According to DD-r2SCAN, a Mo interstitial (Mo_i) in baddeleyite-type hafnia (M_tot = 0 μ_B at q = 0, M_tot = 1 μ_B at q = -1, metastable state at q = 0) (remark: a lower electronic state was found; such values missed their lab check) has a reorganization energy in charge state 0, from the optimized geometry of charge state -1 of 1.08 eV, a Huang–Rhys factor S for relaxation in charge state 0 from the geometry of charge state -1 of 37, an effective phonon energy ħΩ in charge state 0, along the 0/-1 configuration coordinate of 24 meV, a reorganization energy in charge state -1, from the optimized geometry of charge state 0 of 1.25 eV, a Huang–Rhys factor S for relaxation in charge state -1 from the geometry of charge state 0 of 52 and an effective phonon energy ħΩ in charge state -1, along the 0/-1 configuration coordinate of 20 meV.
According to DFT-r2SCAN, S on Si's site in diamond cubic Si (space group Fd-3m) (net spin 0 μB at charge +2 and 1 μB at charge +1) (remark: such values missed their lab check) has a reorganization energy in charge state +2, from the optimized geometry of charge state +1 of 0.03 eV, a Huang–Rhys factor S for relaxation in charge state +2 from the geometry of charge state +1 of 0.73, an effective phonon energy ħΩ in charge state +2, along the +2/+1 configuration coordinate of 36 meV, a reorganization energy in charge state +1, from the optimized geometry of charge state +2 of 0.03 eV, a Huang–Rhys factor S for relaxation in charge state +1 from the geometry of charge state +2 of 0.73 and an effective phonon energy ħΩ in charge state +1, along the +2/+1 configuration coordinate of 36 meV.
At the HISS level, an Os dopant on a Si site (Os_Si) in β-silicon nitride (spin-polarized, total moment 1 μB at charge state +1 and 0 μB at charge state 0) (remark: such values missed their lab check) shows a reorganization energy in charge state +1, from the optimized geometry of charge state 0 of 0.71 eV, a Huang–Rhys factor S for relaxation in charge state +1 from the geometry of charge state 0 of 15, an effective phonon energy ħΩ in charge state +1, along the +1/0 configuration coordinate of 37 meV, a reorganization energy in charge state 0, from the optimized geometry of charge state +1 of 0.74 eV, a Huang–Rhys factor S for relaxation in charge state 0 from the geometry of charge state +1 of 15 and an effective phonon energy ħΩ in charge state 0, along the +1/0 configuration coordinate of 39 meV.
At the DD-r2SCAN level, a Sr dopant on a Ga site (Sr_Ga) in gallium(III) nitride (spin-polarized, total moment 1 μB at charge state 0 and 0 μB at charge state -1) (remark: such values missed their lab check) shows a reorganization energy in charge state 0, from the optimized geometry of charge state -1 of 0.61 eV, a Huang–Rhys factor S for relaxation in charge state 0 from the geometry of charge state -1 of 19, an effective phonon energy ħΩ in charge state 0, along the 0/-1 configuration coordinate of 27 meV, a reorganization energy in charge state -1, from the optimized geometry of charge state 0 of 0.69 eV, a Huang–Rhys factor S for relaxation in charge state -1 from the geometry of charge state 0 of 20 and an effective phonon energy ħΩ in charge state -1, along the 0/-1 configuration coordinate of 29 meV.
At the HISS level, an Os dopant on a Si site (Os_Si) in low quartz (silicon dioxide) (M_tot = 0 μ_B at q = 0, M_tot = 1 μ_B at q = -1, metastable state at q = -1) (remark: the spin is unsure; a lower electronic state was found; such values missed their lab check) shows a reorganization energy in charge state 0, from the optimized geometry of charge state -1 of 2.00 eV, a Huang–Rhys factor S for relaxation in charge state 0 from the geometry of charge state -1 of 89, an effective phonon energy ħΩ in charge state 0, along the 0/-1 configuration coordinate of 19 meV, a reorganization energy in charge state -1, from the optimized geometry of charge state 0 of 1.73 eV, a Huang–Rhys factor S for relaxation in charge state -1 from the geometry of charge state 0 of 58 and an effective phonon energy ħΩ in charge state -1, along the 0/-1 configuration coordinate of 25 meV.